DFT results

crystal & system & functional & remark & bond length O-Ru [Å] & bond length O-B (to the adsorbate) [Å] \\
\hline
Ru(0001)-(2×2) with 0.25 ML of O in hcp sites & surface O atom (bonded to Ru, and to B of the adsorbate; 0.9 Å above the adsorbate-free surface's top heavy atom) beside reacted BCl3 (split into BCl2 (on O and Ru) and Cl (on Ru)), adsorbate coverage of 0.99 per nm² & r²SCAN+rVV10 & other products may be lower & 2.04 & 1.29 \\